compound	symmetry	system	theory	result
LaPtPd$_2$Ga$_2$	Cmmm	-1.2% biaxial strain in the (010) plane	r2SCAN meta-GGA	largest Ga–ligand distance in the first coordination shell 2.571 Å; lattice strain Δd/d$_0$ of the (010) planes 0.995 %
CuGaTe2	Pm	+1.6% biaxial strain in the (001) plane	r2SCAN+D3(BJ)	largest Ga–ligand distance in the first coordination shell 2.715 Å; lattice strain Δd/d$_0$ of the (001) planes -2.064 %